Calculated properties

Formula  Symmetry  System  Theory  Remark  Result
Hf5TiN5  C2/m  neutral N vacancy (site 1 of 3), 33-atom cell  r²SCAN  -  density of states N(E) averaged over approximately EF ± 0.4 eV 0.408 states/eV per atom
Mo2WPt6CuNi2  Cmmm  -  r²SCAN+rVV10  -  density of states N(E) averaged over approximately EF ± 0.4 eV 0.938 states/eV per atom; enthalpy of mixing ΔH_mix from the Cmmm end members Mo2WPt6Cu3 and Mo2WPt6Ni3 6.806 meV/atom
Y3GeC  No. 221  -  SCAN  -  density of states N(E) averaged over approximately EF ± 0.4 eV 0.417 states/eV per atom
Sc5Sb4Bi  No. 71  neutral Sc-site vacancy (site 2 of 3), supercell of 30 atoms  HSE06  -  density of states N(E) averaged over approximately EF ± 0.4 eV 0.239 states/eV per atom
YScPt  P31m  Ti substituting for Y, 1 in 9  r²SCAN  -  density of states N(E) averaged over approximately EF ± 0.4 eV 0.905 states/eV per atom
HfNi6Sb  No. 123  neutral Sb-site vacancy, supercell of 32 atoms  HISS  -  density of states N(E) averaged over approximately EF ± 0.4 eV 0.304 states/eV per atom
Ti2Pd3Te8Se2  No. 156  -  LDA  -  density of states N(E) averaged over approximately EF ± 0.4 eV 0.621 states/eV per atom
Ta2GaC MAX phase  P63/mmc  -  LDA  -  density of states N(E) averaged over approximately EF ± 0.4 eV 0.356 states/eV per atom
Ba7Al10  No. 166  -  r²SCAN  -  density of states N(E) averaged over approximately EF ± 0.4 eV 0.429 states/eV per atom
AgCu5Zn4  P4/mmm  Mg substituting for Ag, 1 in 4  vdW-DF2  doubtful: it relaxed to a cell whose proportions differ from the given one's by over 8%  density of states N(E) averaged over approximately EF ± 0.4 eV 0.290 states/eV per atom
La2ScPt3Si4  No. 115  -  r²SCAN+SOC  -  density of states N(E) averaged over approximately EF ± 0.4 eV 0.395 states/eV per atom
fluorite-type PtAl2  -  Al-site Li, 1-in-16 replacement  vdW-DF-C09  -  density of states N(E) averaged over approximately EF ± 0.4 eV 0.390 states/eV per atom
PdTe4  No. 2  neutral Pd-site vacancy, supercell of 30 atoms  HSE06+D3(BJ)  -  density of states N(E) averaged over approximately EF ± 0.4 eV 0.390 states/eV per atom
CuZn15  P-6m2  neutral O interstitial, 48-atom cell  WC  -  density of states N(E) averaged over approximately EF ± 0.4 eV 0.185 states/eV per atom
CdSnBi2  No. 122  neutral antisite Sn on the Cd sublattice, supercell of 32 atoms  r²SCAN  -  density of states N(E) averaged over approximately EF ± 0.4 eV 0.208 states/eV per atom
Hf3RuCu2  No. 123  -  PBEsol  -  density of states N(E) averaged over approximately EF ± 0.4 eV 0.829 states/eV per atom
β-Ti3Au  -  Ti-site Co, 1-in-24 replacement  PBEsol  -  density of states N(E) averaged over approximately EF ± 0.4 eV 1.017 states/eV per atom
body-centered cubic Ta  -  Na at a substitutional site, 1-in-32 replacement  r²SCAN  -  density of states N(E) averaged over approximately EF ± 0.4 eV 1.235 states/eV per atom
In8N3Sb5  Cm  -  r²SCAN  -  density of states N(E) averaged over approximately EF ± 0.4 eV 0.197 states/eV per atom
LaGa2  No. 227  -  N12-SX  -  density of states N(E) averaged over approximately EF ± 0.4 eV 0.379 states/eV per atom
Ta3Nb3W4Mo2  No. 139  -  WC  -  density of states N(E) averaged over approximately EF ± 0.4 eV 0.749 states/eV per atom
L12-ordered Fe3Pt  -  Fe-site Ga, 1-in-24 replacement  HSE06  doubtful: the cells may differ in a second way, such as a distortion that only some of them made, so their differences needn't come from the stated change  density of states N(E) averaged over approximately EF ± 0.4 eV 0.357 states/eV per atom; spin polarization near the Fermi level -40.81 %; total spin moment ms of the cell 75.23 Bohr magnetons; largest atomic spin magnetic moment 3.466 Bohr magnetons
In3Sn5  No. 47  neutral In-site vacancy (next to 2 In and 10 Sn), supercell of 32 atoms  PBEsol  -  density of states N(E) averaged over approximately EF ± 0.4 eV 0.524 states/eV per atom
Co8N  No. 225  N-site C, 1-in-4 replacement  r²SCAN+rVV10  -  density of states N(E) averaged over approximately EF ± 0.4 eV 0.850 states/eV per atom; spin polarization near the Fermi level -65.85 %; total spin moment ms of the cell 54.36 Bohr magnetons; largest atomic spin magnetic moment 2.114 Bohr magnetons